{"formula": "W_Ga + H near the interface of amorphous HfO₂ on amorphous InGaZnO₄", "case": "1.4 Å into the amorphous InGaZnO4 from interface 1", "xc": "HISS", "remark": "one site in one model; includes a wider rearrangement of the stack; an unsure charge correction; not checked against measurements", "energy gain on capture of a free H atom (positive if bound), Fermi level at the a-InGaZnO₄ valence band maximum [eV]": 6.17, "E_b(H) at E_F = midgap of a-InGaZnO₄ (vs. free H atom, E_b > 0 means bound) [eV]": 4.40, "E_b(H) at E_F = E_C of a-InGaZnO₄ (vs. free H atom, E_b > 0 means bound) [eV]": 2.62}
{"formula": "an O vacancy with added H near the interface of amorphous Al2O3 on SnO(001)", "case": "2.7 Å into the SnO from interface 1", "xc": "HSE06+D3(BJ)", "remark": "one site in one model; includes a wider rearrangement of the stack; the passivant doesn't stay bonded at the defect; an unsure charge correction; its depth differs with its charge; not checked against measurements", "H binding energy E_b (free-atom reference, E_F at the SnO VBM, positive = bound) [eV]": 3.21, "energy released on binding a free H atom with the Fermi level in the middle of the SnO band gap [eV]": 3.08, "energy cost of removing the bound H as a free atom with E_F at the conduction band edge of SnO [eV]": 2.96}
{"formula": "V_Ga-H complex near the interface of Al₂SiO₅ on GaN(0001)", "case": "3.5 Å into the GaN from interface 1, the Ga face, (0001), of GaN against Al2SiO5", "xc": "HISS", "remark": "one site in one model; the defect moves or rebonds away from this site; includes a wider rearrangement of the stack; not checked against measurements", "E_b(H) at constant q = +2 (vs. free H atom, E_b > 0 means bound) [eV]": 3.98, "energy released on binding a free H atom with the Fermi level in the middle of the GaN band gap [eV]": 4.22}
{"formula": "missing O atom with H added, near the boundary of amorphous Hf₀.₅Zr₀.₅O₂ on amorphous SiO₂", "case": "0.3 Å into the amorphous Hf0.5Zr0.5O2 from interface 1", "xc": "DFT-HSE06", "remark": "one site in one model; a lower structure may be missing; not checked against measurements", "E_b(H) at E_F = midgap of a-Hf₀.₅Zr₀.₅O₂ (vs. free H atom, E_b > 0 means bound) [eV]": 2.60}
{"formula": "N on O's site with added H near the interface of amorphous Al2O3 on amorphous InGaZnO4", "case": "6.6 Å into the amorphous InGaZnO4 from interface 2", "xc": "DFT-r2SCAN", "remark": "one site in one model; the passivant doesn't stay bonded at the defect; includes a wider rearrangement of the stack; not checked against measurements", "E_b(H) at constant q = 0 (vs. free H atom, E_b > 0 means bound) [eV]": 4.69}
{"formula": "O-centered Al₂O dangling bond near the monolayer WSe₂–amorphous Al₂O₃ interface after H addition", "case": "1.5 Å into the amorphous Al2O3 from interface 1", "xc": "HSE06+D3(BJ)", "remark": "one site in one model; a lower structure may be missing; not checked against measurements", "ΔE_b (positive if bound) vs. a free H atom, E_F = E_v of monolayer WSe₂ [eV]": 4.99, "passivation energy relative to a free H atom (positive for binding), mid-gap Fermi level of monolayer WSe₂ [eV]": 4.12, "E_b (>0 bound, free H atom reference) with E_F at the CBM of ML WSe₂ [eV]": 3.24}
{"formula": "N on O's site with added H near the interface of amorphous SiO₂ on amorphous InGaZnO₄ (model 2)", "case": "6.4 Å into the amorphous InGaZnO4 from interface 1", "xc": "HISS", "remark": "one site in one model; includes a wider rearrangement of the stack; not checked against measurements", "E_b(H) at constant q = +2 (vs. free H atom, E_b > 0 means bound) [eV]": 2.20}
{"formula": "O vacancy with added H near the interface of monoclinic HfO₂(001) on amorphous SiO₂", "case": "5.9 Å into the monoclinic HfO2 from interface 1", "xc": "HISS", "remark": "one site in one model; the passivant doesn't stay bonded at the defect; its depth differs with its charge; not checked against measurements", "E_b(H) at constant q = +2 (vs. free H atom, E_b > 0 means bound) [eV]": 1.29, "binding energy (positive if bound) relative to a free H atom (Fermi level at the VBM of monoclinic HfO2) [eV]": 5.32}
{"formula": "Pt on Si's site with added H near the interface of SiO2 on Si(001) (model 3)", "case": "3.4 Å into the Si from interface 1", "xc": "DFT-HSE06", "remark": "one site in one model; the passivant doesn't stay bonded at the defect; not checked against measurements", "E_b(H) at constant q = 0 (vs. free H atom, E_b > 0 means bound) [eV]": 2.13}
{"formula": "V_Ga-H complex near the interface of Al₂O₃ on GaN(0001)", "case": "0.8 Å into the GaN from interface 1, the Ga face, (0001), of GaN against Al2O3", "xc": "DFT-HSE06", "remark": "one site in one model; the defect moves or rebonds away from this site; includes a wider rearrangement of the stack; not checked against measurements", "E_b(H) at constant q = +4 (vs. free H atom, E_b > 0 means bound) [eV]": 4.50, "E_b(H) at constant q = +3 (vs. free H atom, E_b > 0 means bound) [eV]": 3.92, "E_b(H) at constant q = +2 (vs. free H atom, E_b > 0 means bound) [eV]": 4.21, "E_b(H) at constant q = +1 (vs. free H atom, E_b > 0 means bound) [eV]": 3.58, "H binding energy E_b (free-atom reference, E_F at the GaN VBM, positive = bound) [eV]": 4.50, "energy released on binding a free H atom with the Fermi level in the middle of the GaN band gap [eV]": 4.76}
{"formula": "an O vacancy with added H near the interface of HfO2/SiO2 on Si(001) (model 2)", "case": "0.0 Å into the Si from interface 1, the upper (001) face of Si against SiO2", "xc": "DFT-r2SCAN", "remark": "one site in one model; not checked against measurements", "E_b(H) at constant q = 0 (vs. free H atom, E_b > 0 means bound) [eV]": 1.54, "energy gained on binding a free hydrogen atom when the Fermi level lies at the valence band maximum of silicon [eV]": 2.18, "H detachment energy to a free atom (electron chemical potential at Si midgap, positive if bound) [eV]": 1.80, "H binding energy with respect to the isolated atom, Fermi energy at the conduction-band edge of Si (positive if binding is favourable) [eV]": 1.74}